DFT results

At the rev-vdW-DF2 level, *TaF$_{3}$ → *TaF$_{2}$ + *F on TaSi$_{2}$(10-12) (Si-terminated) (remark: this method puts whole depositions too far uphill) shows a ΔE$_{r}$ (each adsorbed species calculated separately) of -0.16 eV.
At the CCSD(T)//ωB97X-D3(BJ) level, the gas-phase dissociative ionization e⁻ + Si(SiCl3)Cl2 → SiCl2⁺ + SiCl3 + 2 e⁻ (remark: not checked against measurements) shows a minimum energy thermochemically required for the reaction at 0 K of 11.16 eV.
According to DFT-r2SCAN, an O atom (bonded to 3 In and 1 Zn; 3.98 Å from the defect) at an O vacancy (charge 0; the missing O was bonded to 2 In and 2 Zn; nearest metals Zn at 1.6 Å, In at 2.0 Å, Zn at 2.1 Å, In at 2.3 Å and Zn at 3.4 Å) in amorphous In-Zn mixed oxide with a molar In-to-Zn ratio of 1:1 (remark: not checked against measurements; a learned potential made the glass; it may ionize in a larger cell; with the core hole its sign may differ) has an initial-state chemical shift of the O 1s binding energy from its mean in the defect-free film of 0.04 eV and an initial-state contribution to the O 1s binding energy shift, referenced to the same atom with no defect present of 0.05 eV.
According to r2SCAN on r2SCAN+rVV10 geometries, a surface Zr atom (bonded to 6 O, and to N of the adsorbate; 0.8 Å below the adsorbate-free surface's top heavy atom) beside the adsorbed product of the step SiMe3(NMe2) → SiMe3* + NMe2* on clean m-ZrO$_{2}$(-111) (coverage 0.75 × 10¹⁴ cm⁻²) (remark: the product may have lower forms) has a ground-state partial charge on Zr from Bader analysis of 2.66 e and a final-state partial charge on Zr from Bader analysis, including the charge of the core hole of 2.67 e.
According to harmonic transition-state theory on RPBE//rev-vdW-DF2, H transfer from adsorbed SiH$_{4}$ to the surface, leaving adsorbed SiH$_{3}$, on Si-terminated C54-TiSi$_{2}$(111) already bearing 3.7 N(CH$_{3}$)$_{2}$ per square nanometer (lateral cell area: 1.36 nm²) (remark: the barrier may be far too high, as the top wasn't joined to the reactant; no saddle, as the path falls straight to the products) has a log10 of the reverse rate coefficient in s⁻¹ per surface site at 300 °C, for unit coverages of the reacting species of 5.3 and a log10 of the reactive sticking probability at 300 °C, assuming no blocking by the layer of -14.7.
According to binary-encounter-Bethe (BEB) theory on Hartree-Fock orbitals with an ωB97M-V threshold, gaseous SeMeCl (name: chloro(methyl)selenium) (remark: not checked against measurements) has an electron-impact total ionization cross section (TICS) at 70 eV of 10.2 Å², an electron-impact total ionization cross section (TICS) at 100 eV of 9.69 Å², an electron-impact total ionization cross section (TICS) at 200 eV of 7.38 Å², an electron-impact total ionization cross section (TICS) at 500 eV of 4.18 Å² and an electron-impact total ionization cross section (TICS) at 1000 eV of 2.50 Å².
At the rev-vdW-DF2//r2SCAN+rVV10 level, the reaction HfCp2Cl2 → Hf(C5H5)2Cl* + Cl* (HfCp2Cl2 = dichlorobis(cyclopentadienyl)hafnium) at a full inhibitor layer of acetylacetone (enol) (bound by Hacac → C5H7O2* + ½ H2; 2.7 per nm²), less one molecule per cell, on clean (111) surface of copper (slab cell with a surface area of 1.48 nm²) (remark: not checked against measurements; the inhibitors move aside, over an unknown barrier) shows an adsorbed-product state energy with respect to the isolated reactants of -0.09 eV.
At the ωB97X-D3(BJ) level, gaseous BCl2(NEtMe) (name: dichloro(ethylmethylamino)borane) shows a B–Cl distance (center to ligand) of 1.772 Å, a r(B-N) of 1.387 Å, an angle between two B–Cl bonds of 116 °, a Cl-B-N bond angle (min.) of 121 ° and a max. bond angle Cl-B-N of 122 °.
At the DD-r2SCAN level, V$_{B}$ in cubic boron monoarsenide (net magnetization 2 μB (q = -1), 1 μB (q = -2)) (remark: the spin is unsure) shows a double acceptor level (-/2-) above E$_{v}$ of 1.15 eV and a double acceptor level (-/2-) below E$_{c}$ of 0.73 eV.
At the DFT-r2SCAN level, tetragonal (P42/nmc) ZrO2 with Zn on 3.12% of the cation sites and Mo on 3.12% of the cation sites (stress-free, one quasi-random Zr30ZnMoO64 cell) (remark: the same calculation in r2SCAN+rVV10 missed its lab check) shows an ε$_{r}$^S (static, mean) of 51.9, a minimum principal static dielectric constant (clamped, constant strain) of 19.2, an intermediate principal value of the clamped static dielectric tensor of 62.7 and a highest principal static relative permittivity at constant strain of 73.6.
At the detailed balance with unit sticking on optB88-vdW//rev-vdW-DF2 level, CH$_{4}$/Al$_{3}$Ta(110) (Al-terminated) (remark: the same calculation in rev-vdW-DF2 missed its lab check on binding energies) shows a log10 of the thermal desorption rate constant k$_{des}$ in s⁻¹ at 200 °C of 11.1, a log10 of the thermal desorption rate constant k$_{des}$ in s⁻¹ at 300 °C of 11.2 and a log10 of the thermal desorption rate constant k$_{des}$ in s⁻¹ at 400 °C of 11.2.
At the DFT-r2SCAN level, AuCu3-type YPd$_{3}$ shows a unit-cell edge length a of 4.095 Å. As measured, YPd3 (Pm-3m) has a = 4.074 Å (AuCu3 I type (L1_2)).
At the r2SCAN+rVV10 level, polar orthorhombic (Pca21) HfO2 with Al on 6.25% of the cation sites and compensating vacancies on 1.56% of the O sites (clamped to the polar phase's (001) plane at 0% biaxial strain, in its own lowest orientation, one quasi-random Hf30Al2O63 cell) (remark: not checked against measurements) shows an energy above the polar Pca2_1 film of 0.0 meV per formula unit.
According to LAK on r2SCAN geometries, an O atom (bonded to 3 In and 1 Zn; 3.07 Å from the defect) at an O vacancy (charge 0; the missing O was bonded to 3 In; nearest metals In at 1.4 Å, In at 2.1 Å, In at 2.4 Å, In at 3.3 Å and In at 3.3 Å) in amorphous In-Zn mixed oxide with a molar In-to-Zn ratio of 2:1 (remark: such values missed their lab check; a learned potential made the glass) has a ¹⁷O QCC (C_Q) of -2.04 MHz.
According to ωB97M-V//ωB97X-D3(BJ), the gas-phase dissociation Mo(EtCp)(CO)2(NO)⁺ → Mo(EtCp)(CO)(NO)⁺ + CO (remark: not checked against measurements; far from the other functionals; the double hybrid and the other functionals disagree) has an energy change on dissociation at 0 K of 1.40 eV.
At the rev-vdW-DF2 level, CCHCHCHCC* on O-precovered Ir(111), 5.8 O nm⁻² (lateral cell area: 1.03 nm²) (remark: this method missed its lab check on clean surfaces) shows a formation energy ΔE$_{f}$ with respect to gaseous CH$_{4}$ and H$_{2}$ of 7.33 eV and a change in adsorption energy relative to the clean surface (positive = weaker binding) of 1.06 eV.